DFT results

formula; symmetry; case; theory; remark; result
wurtzite AlN; P63mc; Sr on Al's site, charge +2, spin 3/2, about Cs symmetry, nucleus: N with 4 Al at 1.85 to 1.91 Å, 2.78 Å from the atom with the most spin, mean of 2 alike; HSE06 hybrid DFT; "the ground state is unsure; the sign means little, as η is near 1"; "¹⁴N NQCC 0.11 MHz; quadrupolar asymmetry parameter ηQ 0.99"
BN; F-43m; S on N's site next to a vacancy of B, charge +1, spin 1/2, about Cs symmetry, nucleus: N with 3 B at 1.53 to 1.55 Å, with the most spin, mean of 2 alike; r2SCAN on HSE06 geometries; may be spin-contaminated; "¹⁴N NQCC 2.46 MHz; local spin population from Voronoi analysis 0.559 electrons"
α-gallium(III) nitride; -; vacancy-O pair (V_N–O_N), charge +1, spin 1/2, about Cs symmetry, nucleus: N with 4 Ga at 1.94 to 1.97 Å, 1.96 Å from the atom with the most spin, mean of 2 alike; r2SCAN on HSE06 geometries; -; "¹⁴N NQCC 0.70 MHz; local spin population from Voronoi analysis 0.023 electrons"
HZO; Pc; Y-N pair (Y_Zr–N_O), polar orthorhombic phase, Hf and Zr in alternate (001) planes, charge +3, spin 1/2, on the O site with 1 Hf and 2 Zr at a mean 2.11 Å, about C1 symmetry, nucleus: N with 2 O at 1.33 to 1.35 Å, 2 Hf at 2.25 to 2.72 Å and 1 Y at 2.35 Å, part of the defect and with the most spin; r2SCAN on HSE06 geometries; -; "¹⁴N NQCC 4.90 MHz; local spin population from Voronoi analysis 0.525 electrons"
hexagonal lanthanum(III) oxide; P-3m1; Si-N pair (Si_La–N_O), charge +1, spin 1/2, on the O site with 6 La at a mean 2.73 Å, about Cs symmetry, nucleus: N with 5 La at 2.41 to 2.75 Å, part of the defect and with the most spin; r2SCAN on HSE06 geometries; this charge is never the stable one; "¹⁴N NQCC 5.64 MHz; local spin population from Voronoi analysis 0.872 electrons"
α-Al2O3; R-3c; N on O's site next to interstitial Cu, charge -1, spin 1/2, about C1 symmetry, nucleus: N with 4 Al at 1.86 to 2.01 Å and 1 Cu at 1.93 Å, part of the defect, 3.79 Å from the atom with the most spin; r2SCAN on HSE06 geometries; this charge is never the stable one; "¹⁴N NQCC -0.55 MHz; local spin population from Voronoi analysis 0.009 electrons"